First-principles data

Formula, Symmetry, System, Functional, Remark, Result
triclinic Ta2Bi4O11, P-1, "substitutional ruthenium on the tantalum site (site 2 of 2), 1 in 4", DFT-HSE06, doubtful: two programs disagree under PBEsol, maximum local spin moment 1.730 μB
monoclinic TlCsTeSe2 (010) surface, C2/m, 10.7 Å film, DFT-PBEsol, -, electron affinity χ 3.12 eV
monoclinic pentamolybdenum trisilicide, C2/c, "substitutional hafnium on the molybdenum site (15-fold site), 1 in 20", rev-vdW-DF2, -, electronic DOS in a window of about ±0.4 eV centered on the Fermi energy 0.596 states/eV per atom
B20 NiSi, P213, "Cu substituting for Ni, 1 in 16", DFT-HSE06, "doubtful: the average over energy may be far from the value at the Fermi level itself, and can even change the other way", electronic DOS in a window of about ±0.4 eV centered on the Fermi energy 0.264 states/eV per atom